Computed values

near-interface Ga_Si in an a-SiO₂/a-InGaZnO₄ stack, d = 1.3 Å from interface 1 into a-SiO₂, local coordination 4 × O; TASK (remark: one site in one model; one charge is only metastable; the same calculation in HSE06 missed its lab check); E(0/-1) − E_V, with E_V of amorphous InGaZnO₄: -0.16 eV